Simulation summary

the reaction Ru(cyclo[CCHCHCHCH])* → Ru* + cyclo[CCHCHCHCH]* on Ru/Si-terminated CsCl-type RuSi(110) precovered with 14.4 Si per nm² (0.97 nm² cell) was studied in r²SCAN+rVV10//rev-vdW-DF2 (remark: the same calculation in rev-vdW-DF2 missed its lab check on clean surfaces' barriers; the surface itself rearranges; the layer rearranges into a higher form than its reference, and a lower one may exist; only an estimate, as no saddle converged), where its E_TS − E(separately adsorbed products) equals 2.13 eV.
Ir(CH2CHCHCH2)Cp adsorbed on Ir(111) precovered with 7.4 O per nm² (1.61 nm² cell) was studied in RPBE//rev-vdW-DF2 (remark: the same calculation in rev-vdW-DF2 missed its lab check on clean surfaces), where its formation energy (against Ir(CH2CHCHCH2)Cp(g)) equals 0.41 eV and its ΔE_ads relative to the clean surface (positive = weaker adsorption) equals 0.07 eV.
Within harmonic transition-state theory on optB88-vdW//rev-vdW-DF2, the reaction Ru(cymene)(chd)* → Ru(cyclo[CH2CHCHCHCHCH])(cymene)* + H* on Ru(0001) precovered with 5.0 O per nm² (1.59 nm² cell, chd: 1,3-cyclohexadiene, cymene: p-cymene) (remark: the same calculation in rev-vdW-DF2 missed its lab check on clean surfaces' barriers; may be too fast, as any rise to the separated fragments isn't counted) is found to have a 200 °C forward rate constant, log10(k/s⁻¹) of 3.9, a 300 °C forward rate constant, log10(k/s⁻¹) of 5.5 and a 400 °C forward rate constant, log10(k/s⁻¹) of 6.7.
Within r²SCAN+rVV10, a 4-atom Co cluster on the β-Si3N4(10-10) surface with NH2 and NH groups at 4.5 and 4.5 per nm², respectively (lowest form found, unreacted with the surface) (remark: this method missed its lab check; an atom lies within the surface; the reference is hcp Co, though this method puts fcc lower) is found to have an excess energy per atom relative to the bulk metal of 2.24 eV.
Sb on La's site in hexagonal La2O3 (P-3m1) (net spin 0 μB at charge +2 and 1 μB at charge +1, in a metastable form at charge +1) was studied in DFT-HSE06 (remark: one charge is never the lowest (negative U); one vibration describes it poorly; such values missed their lab check), where its mean number of phonons emitted (Huang–Rhys factor) on relaxing in charge state +2 from the charge +1 geometry equals 63, its effective phonon frequency ħΩ for charge state +2 in the +2/+1 configuration coordinate diagram equals 38 meV, its mean number of phonons emitted (Huang–Rhys factor) on relaxing in charge state +1 from the charge +2 geometry equals 66 and its effective phonon frequency ħΩ for charge state +1 in the +2/+1 configuration coordinate diagram equals 20 meV.
Within r²SCAN on HSE06 geometries, osmium at the titanium position (Os_Ti) in antiferrodistortive STO (charge +2, spin 1, about C1 symmetry, nucleus: O with 2 Ti at 1.87 to 2.05 Å and 2 Sr at 2.69 to 2.70 Å, 4.29 Å from the atom with the most spin) (remark: some of the distortion may be the host's own) is found to have a ¹⁷O C_Q of -0.78 MHz and a spin-up minus spin-down electron count in the atom's Voronoi cell of 0.009 electrons.
Within LC-ωPBE-D3(BJ)/SMD//B3LYP-D4, the aqueous oxidation of the Ge-Ge bond of GeH3-GeH3 (a cluster model of germanium) by H2O2 with NH3 (3 further explicit waters, etchant at 1 mol/L, its parts already together, one-step oxidation) (remark: this method missed its lab check) is found to have a relative Gibbs energy of the pre-reactive complex (25 °C, separated reactants as zero) of 24.9 kJ mol⁻¹, a relative Gibbs energy of the TS referenced to separated reactants (2 Ge-O bonds formed, Ge-Ge bond broken, O-O bond broken, 25 °C) of 171.8 kJ mol⁻¹ and a ΔG_PC relative to isolated reactants (T = 25 °C) of -318.2 kJ mol⁻¹.
O absorbed interstitially just beneath the TiSi(210) surface with Si/Ti termination (axes b < c < a, the most weakly bound atom of an adsorbed layer of 5.1 O atoms/nm² (5 per cell), with the others left on the surface, most stable site up to 2.15 Å deep) was studied in RPBE on rescaled rev-vdW-DF2 geometries (remark: the same calculation in rev-vdW-DF2 missed its lab check on pure metals), where its energy relative to the adsorbed state O* equals 1.42 eV.
the reaction AlBr3* → AlBr2* + Br* on Al-terminated D023-ZrAl3(110) was studied in rev-vdW-DF2, where its length of the breaking Al-Br bond in the transition state equals 2.92 Å, its modulus of the imaginary harmonic frequency of the transition structure on a rigid slab equals 44 1/cm, its net QTAIM charge on the adsorbate in the transition state equals -1.35 e and its ZPE correction to the forward barrier equals -0.01 eV.
An In atom (bonded to 6 O at 2.07 to 2.26 Å) in amorphous mixed oxide of indium, gallium and zinc in the atomic proportions 3:2:1 (defect-free, quenched sample 8) was studied in DFT-r2SCAN (remark: such values missed their lab check, which had only other elements; a learned potential made the glass), where its ¹¹⁵In NMR quadrupolar coupling parameter C_Q equals 147 MHz and its electric field gradient asymmetry parameter equals 0.71.
Within HSE06-D3(BJ)//r²SCAN+rVV10 with a ωB97M-V cluster correction, the etch step (*C)2(*CH)CH + H2O(g) → (*C)(*CH)CH(OH) + *CH (H2O breaking the C-C back bond) on C(100)-(2×1) diamond surface bearing two H per surface dimer, one on each atom (1.01 nm² cell) (remark: not checked against measurements) is found to have an E_ads = E(surface + reactant) − E(surface) − E(reactant) of -0.10 eV and a ΔE (separated reactants → product) of 3.59 eV.
Within optB86b-vdW, a bilayer of ZrSSe (Se-Zr-S from the bottom) on GaSe in AbbA AbC stacking (sites lettered from the bottom, anions in capitals, strained to a common lattice) (remark: not checked against measurements; sensitive to the choice of valence shells) is found to have a total-energy difference E_tot − E_tot(AbbA BcA) of 76.87 meV per unit cell and an interlayer spacing d (between the facing atomic planes) of 3.714 Å.